formula; space group; theory; formation energy [eV per atom]
trigonal Mn2Ru3Zn; P-3m1; PET-OMat-S (machine-learned potential); 0.00